{"formula": "PbSrSn2O6", "sg": "P4/mmm", "xc": "DFT (PBE)", "remark": "without LO-TO splitting", "top optical phonon [cm⁻¹]": 703}